Computed values

| compound | space group | system | theory | remark | defect formation energy [eV] |
|---|---|---|---|---|---|
| WCo4NiSi9 | R3m | neutral Ni interstitial, 45-atom cell, from the pure elements | AM05 | doubtful: it includes the strain energy of another functional's geometry | -0.30 |
| Cd5S3Se2 | No. 5 | neutral interstitial S (S_i), relative to the pure elements, supercell of 30 atoms | hybrid DFT (HSE06) | - | 1.62 |
| Mg2BrI3 | No. 6 | neutral I monovacancy (VI) (site 3 of 3), relative to the pure elements, supercell of 24 atoms | MACE-MPA-0+D3(BJ) (machine-learned potential) | - | 2.64 |
| CdNiF6 | No. 148 | neutral Ni monovacancy (VNi), relative to the pure elements, supercell of 32 atoms | DFT (r2SCAN) | - | 10.83 |
| InGa6As7 | R3m | neutral Ga vacancy (site 1 of 6), 42-atom cell, from the pure elements | r2SCAN+D3(BJ) | - | 3.64 |
| Pt3SrP | No. 12 | neutral interstitial Pt (Pt_i), relative to the pure elements, supercell of 30 atoms | WC | doubtful: it includes the strain energy of another functional's geometry | 0.84 |
| Y3NaSiS7 | No. 173 | neutral interstitial Si (Si_i), relative to the pure elements, supercell of 24 atoms | DFT (r2SCAN) | - | 3.81 |
| AlMg3Sr4 | No. 123 | neutral Mg monovacancy (VMg) (8-fold site), relative to the pure elements, supercell of 32 atoms | MS-B86bl | doubtful: it includes the strain energy of another functional's geometry | 0.46 |